Calculated properties

Ba4Zn2PNAs2 (Pm) / PET-OMAD-S (machine-learned potential) / shear modulus (VRH average): 16.41 GPa / Hill Young's modulus E_H: 42.73 GPa / ω_max(Γ) of the simulation cell: 536.1 cm^-1 / E_mix (ref. Ba₂ZnNAs and Ba₂ZnPAs, both P21/m): 15.18 meV per atom / Poisson's ratio (Hill): 0.302 / speed of sound (longitudinal, polycrystalline): 3.339 km s⁻¹
Ru₇NiV₂Si₆ (Fmm2) / PET-OMat-S (machine-learned potential) / shear modulus (VRH average): 79.79 GPa / Hill Young's modulus E_H: 214.5 GPa / ω_max(Γ) of the simulation cell: 408.6 cm^-1 / E_mix (ref. VRu₄Si₃ and VNi₄Si₃, both P4/mmm): 23.41 meV per atom / Poisson's ratio (Hill): 0.344 / speed of sound (longitudinal, polycrystalline): 6.303 km s⁻¹
Al₉AgCu₅ (C2) / EAM (force field) / shear modulus (VRH average): 34.11 GPa / Hill Young's modulus E_H: 92.35 GPa / ω_max(Γ) of the simulation cell: 292.3 cm^-1 / E_mix (ref. Ag₂Al₃ and Cu₂Al₃, both Immm): 2.879 meV per atom / Poisson's ratio (Hill): 0.354 / speed of sound (longitudinal, polycrystalline): 5.574 km s⁻¹
HgMg2Zn2SeTe4 (Cm) / PET-OMat-S (machine-learned potential) / shear modulus (VRH average): 15.97 GPa / Hill Young's modulus E_H: 42.07 GPa / ω_max(Γ) of the simulation cell: 283.4 cm^-1 / E_mix (ref. HgZn₄SeTe₄ and HgMg₄SeTe₄, both R3m): 7.744 meV per atom / Poisson's ratio (Hill): 0.318 / speed of sound (longitudinal, polycrystalline): 3.422 km s⁻¹
MgYPd5P2 (P4/mmm) / MACE-MPA-0 (machine-learned potential) / shear modulus (VRH average): 50.06 GPa / Hill Young's modulus E_H: 132.7 GPa / elastic modulus C11: 178.5 GPa / elastic modulus C12: 87.78 GPa / elastic modulus C13: 107.0 GPa / elastic modulus C33: 178.5 GPa
Sn₂Ge₃SeTe₄ (R3m) / DFT-PBEsol / shear modulus (VRH average): 28.98 GPa / Hill Young's modulus E_H: 71.07 GPa / elastic modulus C11: 96.70 GPa / elastic modulus C12: 19.71 GPa / elastic modulus C13: 28.20 GPa
Al₂GaP₂As (I-4m2) / PET-OMat-S (machine-learned potential) / shear modulus (VRH average): 44.81 GPa / Hill Young's modulus E_H: 111.9 GPa / elastic modulus C11: 142.7 GPa / elastic modulus C12: 26.87 GPa / elastic modulus C13: 53.49 GPa / elastic modulus C33: 115.8 GPa
NiAuBi3 (P21/m) / MACE-MPA-0 (machine-learned potential) / shear modulus (VRH average): 14.58 GPa / Hill Young's modulus E_H: 39.63 GPa / Poisson's ratio (Hill): 0.359 / speed of sound (longitudinal, polycrystalline): 2.408 km s⁻¹ / transverse sound velocity v_t of the polycrystalline aggregate: 1.129 km s⁻¹ / θ_D from elastic constants: 128.4 K
yttrium disulfide (P-1) / DFT-r2SCAN / shear modulus (VRH average): 32.94 GPa / Hill Young's modulus E_H: 86.34 GPa / Poisson's ratio (Hill): 0.311 / speed of sound (longitudinal, polycrystalline): 5.704 km s⁻¹ / transverse sound velocity v_t of the polycrystalline aggregate: 2.989 km s⁻¹ / θ_D from elastic constants: 350.1 K
wurtzite gallium(III) arsenide (P6₃mc) / PET-MAD-S 1.6 (machine-learned potential) / shear modulus (VRH average): 40.24 GPa / Hill Young's modulus E_H: 99.66 GPa / elastic modulus C11: 122.2 GPa / elastic modulus C12: 40.99 GPa / elastic modulus C13: 25.63 GPa / elastic modulus C33: 142.4 GPa; vs experiment: GaAs (F-43m): shear modulus = 46.6 GPa, Young's modulus = 118 GPa
PoSbBr (P3m1) / DFT (LDA) / shear modulus (VRH average): 18.78 GPa / Hill Young's modulus E_H: 47.92 GPa / elastic modulus C11: 66.49 GPa / elastic modulus C12: 20.35 GPa / elastic modulus C13: 25.07 GPa / elastic modulus C33: 48.91 GPa
GaAl₄N₃As₂ (P1) / PET-OMat-S+D3(BJ) (machine-learned potential) / shear modulus (VRH average): 72.48 GPa / Hill Young's modulus E_H: 181.7 GPa / ω_max(Γ) of the simulation cell: 633.5 cm^-1 / E_mix (ref. Al₅N₃As₂ and Ga₅N₃As₂, both C2): 17.48 meV per atom / Poisson's ratio (Hill): 0.254 / H_V (empirical estimate): 10.94 GPa
Co₃Fe₁₃ (P4/mmm) / PET-OMat-S (machine-learned potential) / shear modulus (VRH average): 88.38 GPa / Hill Young's modulus E_H: 222.9 GPa / elastic modulus C11: 242.8 GPa / elastic modulus C12: 113.9 GPa / elastic modulus C13: 112.6 GPa / elastic modulus C33: 237.0 GPa
Sr2Ba3CaN2Sb2 (Fmmm) / vdW-DF2 / shear modulus (VRH average): 30.02 GPa / Hill Young's modulus E_H: 72.14 GPa / E_mix (ref. SrCa₂NSb and SrBa₂NSb, both P4/mmm): 20.87 meV per atom / Poisson's ratio (Hill): 0.201 / speed of sound (longitudinal, polycrystalline): 4.145 km s⁻¹ / transverse sound velocity v_t of the polycrystalline aggregate: 2.535 km s⁻¹
CrMgRbCsH₆ (P3m1) / SevenNet-l3i5 (machine-learned potential) / shear modulus (VRH average): 9.74 GPa / Hill Young's modulus E_H: 23.76 GPa / ω_max(Γ) of the simulation cell: 1574 cm^-1 / E_mix (ref. Cs₂MgCrH₆ and Rb₂MgCrH₆, both P-3m1): 1.619 meV per atom / Poisson's ratio (Hill): 0.220 / speed of sound (longitudinal, polycrystalline): 3.068 km s⁻¹
MoSeTe (P6₃mc) / rev-vdW-DF2 / shear modulus (VRH average): 33.70 GPa / Hill Young's modulus E_H: 81.24 GPa / elastic modulus C11: 149.9 GPa / elastic modulus C12: 35.32 GPa
CaSrNF (R3m) / PET-MAD-S 1.6 (machine-learned potential) / shear modulus (VRH average): 42.31 GPa / Hill Young's modulus E_H: 103.6 GPa / elastic modulus C11: 131.3 GPa / elastic modulus C12: 35.06 GPa / elastic modulus C13: 33.72 GPa / elastic modulus C33: 101.1 GPa
CdZnHgSSe₂ (P1) / PET-OMat-S+D3(BJ) (machine-learned potential) / shear modulus (VRH average): 18.07 GPa / Hill Young's modulus E_H: 48.92 GPa / E_mix (ref. HgZn₂SSe₂ and HgCd₂SSe₂, both Cm): 0.398 meV per atom / Poisson's ratio (Hill): 0.354 / speed of sound (longitudinal, polycrystalline): 3.603 km s⁻¹ / transverse sound velocity v_t of the polycrystalline aggregate: 1.715 km s⁻¹
zinc blende cadmium(II) sulfide / DFT-PBEsol / shear modulus (VRH average): 17.39 GPa / Hill Young's modulus E_H: 47.70 GPa / elastic modulus C11: 74.51 GPa / elastic modulus C12: 55.71 GPa / elastic modulus C44: 26.22 GPa / Poisson's ratio (Hill): 0.372; vs experiment: CdS (P63mc): shear modulus = 15 GPa, Young's modulus = 45 GPa; CdS (hexagonal, P63mc): Poisson's ratio = 0.38 (polycrystal, 293 K)
W₈Ta₃Zr (P3m1) / PET-OMat-S (machine-learned potential) / shear modulus (VRH average): 67.03 GPa / Hill Young's modulus E_H: 182.9 GPa / ω_max(Γ) of the simulation cell: 278.2 cm^-1 / E_mix (ref. TaW₂ and ZrW₂, both P63/mmc): 1.236 meV per atom / Poisson's ratio (Hill): 0.364 / speed of sound (longitudinal, polycrystalline): 4.387 km s⁻¹
Al₃InAsP₃ (Pmm2) / DFT-r2SCAN / shear modulus (VRH average): 45.48 GPa / Hill Young's modulus E_H: 115.0 GPa / E_mix (ref. InAl₃As₄ and InAl₃P₄, both Pmm2): 4.260 meV per atom / Poisson's ratio (Hill): 0.265 / H_V (empirical estimate): 6.867 GPa / speed of sound (longitudinal, polycrystalline): 6.472 km s⁻¹
Ga8Te3Se5 (P3m1) / MACE-MPA-0+D3(BJ) (machine-learned potential) / shear modulus (VRH average): 18.91 GPa / Hill Young's modulus E_H: 47.76 GPa / elastic modulus C11: 75.83 GPa / elastic modulus C12: 23.14 GPa / elastic modulus C13: 15.69 GPa / elastic modulus C33: 49.77 GPa
BaVN3 (Cmcm) / PET-OMat-S (machine-learned potential) / shear modulus (VRH average): 19.19 GPa / Hill Young's modulus E_H: 53.53 GPa / Poisson's ratio (Hill): 0.395 / speed of sound (longitudinal, polycrystalline): 4.808 km s⁻¹ / transverse sound velocity v_t of the polycrystalline aggregate: 2.007 km s⁻¹ / θ_D from elastic constants: 267.9 K
IrNi2CuAl4 (Pmm2) / SevenNet-0 (machine-learned potential) (remark: doubtful: it relaxed to a cell whose proportions differ from the given one's by over 8%) / shear modulus (VRH average): 26.99 GPa / Hill Young's modulus E_H: 76.52 GPa / Poisson's ratio (Hill): 0.417
Ni₂Co₂Ti₃ZrGe₄ (Pm) / PET-OMat-S (machine-learned potential) / shear modulus (VRH average): 73.52 GPa / Hill Young's modulus E_H: 190.0 GPa / ω_max(Γ) of the simulation cell: 296.3 cm^-1 / E_mix (ref. Zr₂CoNiGe₂ and Ti₂CoNiGe₂, both Pmc21): 10.18 meV per atom / Poisson's ratio (Hill): 0.292 / speed of sound (longitudinal, polycrystalline): 5.856 km s⁻¹
Pd₅CoFe₆ (Immm) / EAM (force field) / shear modulus (VRH average): 51.72 GPa / Hill Young's modulus E_H: 140.9 GPa / Poisson's ratio (Hill): 0.362 / speed of sound (longitudinal, polycrystalline): 4.938 km s⁻¹ / transverse sound velocity v_t of the polycrystalline aggregate: 2.298 km s⁻¹ / θ_D from elastic constants: 327.0 K
Cu₄YP₂ (P4₂/mnm) / PET-OMat-S (machine-learned potential) / shear modulus (VRH average): 59.15 GPa / Hill Young's modulus E_H: 152.9 GPa / elastic modulus C11: 192.6 GPa / elastic modulus C12: 97.10 GPa / elastic modulus C13: 76.80 GPa / elastic modulus C33: 216.4 GPa
AgMg₃Sr₄ (P4/mmm) / PET-OMAD-S (machine-learned potential) / shear modulus (VRH average): 14.41 GPa / Hill Young's modulus E_H: 35.53 GPa / elastic modulus C11: 35.40 GPa / elastic modulus C12: 16.87 GPa / elastic modulus C13: 15.56 GPa / elastic modulus C33: 33.06 GPa
AlIn₅As₆ (R3) / PET-OMAD-S (machine-learned potential) / shear modulus (VRH average): 25.51 GPa / Hill Young's modulus E_H: 66.34 GPa / elastic modulus C11: 91.39 GPa / elastic modulus C12: 43.07 GPa / elastic modulus C13: 30.42 GPa / elastic modulus C33: 106.9 GPa
Ag₃Y₃Si₂Ge (P-62m) / PET-OMat-S (machine-learned potential) / shear modulus (VRH average): 47.09 GPa / Hill Young's modulus E_H: 119.0 GPa / elastic modulus C11: 135.4 GPa / elastic modulus C12: 44.54 GPa / elastic modulus C13: 66.60 GPa / elastic modulus C33: 131.9 GPa
Sc3Hf4Zr4 (Immm) / PET-OMat-S (machine-learned potential) / shear modulus (VRH average): 29.39 GPa / Hill Young's modulus E_H: 77.79 GPa / Poisson's ratio (Hill): 0.324 / speed of sound (longitudinal, polycrystalline): 3.771 km s⁻¹ / transverse sound velocity v_t of the polycrystalline aggregate: 1.926 km s⁻¹ / θ_D from elastic constants: 225.5 K
Sn₂Ge₂RuP₄ (P1) / PET-OMat-S (machine-learned potential) / shear modulus (VRH average): 52.21 GPa / Hill Young's modulus E_H: 130.1 GPa / ω_max(Γ) of the simulation cell: 367.2 cm^-1 / E_mix (ref. Ge₄RuP₄ and Sn₄RuP₄, both P1): 34.94 meV per atom / Poisson's ratio (Hill): 0.246 / speed of sound (longitudinal, polycrystalline): 5.330 km s⁻¹